Simulation summary

chalcopyrite CuBS2, molybdenum on the copper site, sublattice concentration 1/10; MACE-MPA-0 (machine-learned potential); substitution energy E_sub 2.75 eV
BaAuZn2Si (I4mm, No. 107), (100) facet, thickness t = 4.4 Å; DFT (LDA); surface formation energy 1.24 J/m²
Ti3MoC3N (R3m, No. 160), (11-20) facet, thickness t = 6.0 Å; r²SCAN+SOC (remark: doubtful: it includes the strain energy of another functional's geometry); surface formation energy 3.20 J/m²
C15 CaPd2; DFT-r2SCAN; length of lattice vector a 7.680 Å [expt.: a = 7.665 Å (C15 Cu2Mg type)]
Mn2RhSe4 (P1), neutral Mn vacancy (6-fold site), 35-atom cell; DFT-HSE06; M_tot per cell 1.821 μB; max. atomic spin moment m_s 4.487 μB
Ca2YCu4Ge4 (C2/m); DFT-r2SCAN; density of states N(E) averaged over approximately E_F ± 0.4 eV 0.383 states/eV per atom
TiMoC (I41md, No. 109), tungsten on the molybdenum site, sublattice concentration 1/10; DFT-r2SCAN; density of states N(E) averaged over approximately E_F ± 0.4 eV 0.609 states/eV per atom
MgAg2SiTe3S (Cm, No. 8); PET-MAD-S 1.6+D3(BJ) (machine-learned potential); S-wave velocity of the polycrystalline material 1.686 km s⁻¹; θ_D^el 186.4 K
Y4RuPt3 (P4/mmm, No. 123), hafnium on the yttrium site (14-fold site), sublattice concentration 1/16; DFT-r2SCAN; density of states N(E) averaged over approximately E_F ± 0.4 eV 0.431 states/eV per atom
Ta3NbNi4Si4 (Pm, No. 6); SevenNet-l3i5 (machine-learned potential); S-wave velocity of the polycrystalline material 2.776 km s⁻¹; θ_D^el 388.9 K
Pt13Ni3 (Amm2); DFT-PBEsol; density of states N(E) averaged over approximately E_F ± 0.4 eV 1.488 states/eV per atom; spin polarization near the Fermi level -22.11 %; max. atomic spin moment m_s 0.830 μB
Mo3NiB3 (Cmcm, No. 63); DFT-HSE06; density of states N(E) averaged over approximately E_F ± 0.4 eV 0.271 states/eV per atom
BaSr2Cu (R-3m, No. 166), (11-20) facet, thickness t = 6.5 Å; DFT-HSE06; work function φ 2.52 eV
HfTa3C4 (Cmmm, No. 65), neutral missing tantalum atom (site 2 of 2), pure-element reservoirs, 32-atom supercell; LAK (remark: doubtful: it includes the strain energy of another functional's geometry); formation enthalpy 4.44 eV
Ti3Zn2Ga (P4/mmm, No. 123), (101) facet, thickness t = 8.1 Å; DFT-r2SCAN; mean NN distance 2.706 Å; film thickness t from the outermost nuclear positions 7.188 Å; shortest interatomic distance 2.647 Å
BiSF (Pnma, No. 62), 2D sheet, 1L nanosheet; HSE06+D3(BJ); valence band maximum below the vacuum level 6.58 eV